[hybrid DFT (HSE06)] orthorhombic CuZnPt2Ba4Sb4 (space group Imm2), uniaxially strained by -2% along [001]: computed band gap = 0.00 eV
[PET-MAD-S 1.6 (machine-learned potential)] tetragonal Pt3Pd3La4Li2 (space group I4/mmm): softest optical mode frequency at q = 0 (negative if unstable) = -32.44 cm⁻¹
[DFT (PBEsol)] Ga3AlSb3N (space group Pmm2): computed band gap = 0.00 eV
[rev-vdW-DF2] CsNaLiTaS4 (space group I-4), at 1 GPa: computed band gap = 2.50 eV